DFT results

[r²SCAN] L12 Ni3Cu, isolated Mo impurity (remark: it replaces Cu; with a chemical potential of 0.0 eV for the replaced atom): heat of solution from its element = -0.45 eV
[r2SCAN+rVV10 with HSE06 band edges] silicon diselenide (SiSe2) (P21/c), F_Se defect, site 4e at 0.01 0.05 0.75: unpaired electrons (charge +1) = 0.00, unpaired electrons (charge 0) = 1, unpaired electrons (charge -1) = 0.00
[r²SCAN] thortveitite-type indium germanate (C2/m), (111) facet, top layer O, then InO: filled surface states above valence top = 0.71 eV, tensile surface stress averaged over directions = 0.1 N/m
[r2SCAN with HSE06 band edges] akimotoite (magnesium metasilicate) (R-3), Al_Mg defect, in the growth that favours it most (remark: further charges may be stable): formation energy with Fermi level in mid gap = 0.26 eV
[r²SCAN] TaV2 Laves phase (Fd-3m), (311) facet, top layer V, then Ta: work function = 3.96 eV
[r2SCAN+rVV10 with HSE06 band edges] Zn2SnSe4 (I-4), Sb_Sn defect: emission width at 300 K (hole capture at charge 0) = 0.30 eV
[r2SCAN with HSE06 band edges] alpha-AgI3O8, Li_Ag defect, site 2a at 0 0 0, in equilibrium with the phases into which the crystal would decompose: formation energy with Fermi level at valence band top (charge 0) = 0.18 eV, formation energy with Fermi level at valence band top (charge -1) = 3.01 eV, formation energy with Fermi level at valence band top (charge -2) = 4.51 eV
[r²SCAN] Y4C5 (Pbam), (010) facet, top layer C, then Y, C and C and, on the other side, top layer Y, then C and Y: mean surface energy = 1.60 J/m², mean tensile surface stress averaged over directions = 0.8 N/m
[r2SCAN with HSE06 band edges] strontium selenite (SrSeO3) (P21/m), Sr_i defect (remark: further charges may be stable): transition level above valence band (+2/0) = 3.08 eV, transition level below conduction band (+2/0) = 2.07 eV
[r2SCAN+rVV10 with HSE06 band edges] ordered Mg0.5Zn0.5Se (Pna21), Zn_Se defect, site 4a at 0.07 0.62 0.37, in the growth that favours it most (remark: further charges may be stable): formation energy with Fermi level at valence band top (charge +2) = 0.03 eV, formation energy with Fermi level at valence band top (charge +1) = 1.47 eV, formation energy with Fermi level at valence band top (charge 0) = 3.35 eV, formation energy with Fermi level at valence band top (charge -1) = 6.01 eV, formation energy with Fermi level at valence band top (charge -2) = 9.38 eV
[r2SCAN with HSE06 band edges] magnesium boron nitride (Mg3BN3) (P4/mmm), Si_B defect (remark: further charges may be stable): unpaired electrons (charge -1) = 0.00, unpaired electrons (charge -2) = 1
[r2SCAN+rVV10] In2TeS2 (I41md), (110) surface, ending in In over half a plane of S and Te: tensile surface stress averaged over directions = 0.0 N/m